Simulation summary

ordered W0.5Mo0.5S0.5Te1.25Se0.25 (Cm), +3% (001) biaxial strain, out-of-plane dimension fixed
functional: r2SCAN+D3(BJ)
mh* (harmonic average over directions): 1.234 m_0
E_strained − E_unstrained: 23.20 meV per atom
average in-plane stress (tensile positive): 5.098 GPa

ordered Ga0.875Al0.125Te0.25Se0.75 (P3m1), under uniaxial strain of +2% in the [1-100] direction, other dimensions fixed
functional: rev-vdW-DF2
mh* (harmonic average over directions): 0.150 m_0
E_strained − E_unstrained: 2.272 meV per atom
uniaxial tensile stress (negative in compression): 1.611 GPa

NaBaAs (P-62m)
functional: r2SCAN
mh* (harmonic average over directions): 0.338 m_0

W2ZrS5Te (Cm)
functional: HLE17
remark: doubtful
mh* (harmonic average over directions): 3.269 m_0

TaNiGa (F-43m)
functional: r2SCAN
mh* (harmonic average over directions): 0.221 m_0

Sr3TiSiO7 (I4mm)
functional: HSE06
remark: doubtful
mh* (harmonic average over directions): 4.967 m_0

LiTaTe2 (P6_3/mmc)
functional: PBEsol
mh* (harmonic average over directions): 0.902 m_0
polycrystalline shear modulus in the Voigt-Reuss-Hill approximation: 36.93 GPa
isotropic Young's modulus in the Voigt–Reuss–Hill (VRH) scheme: 91.13 GPa
elastic tensor component C11: 119.5 GPa
elastic tensor component C12: 29.31 GPa

SnHgSe2 (I-42d)
functional: vdW-DF3-opt2
remark: doubtful: the gap is so narrow that the bands may be inverted
mh* (harmonic average over directions): 0.840 m_0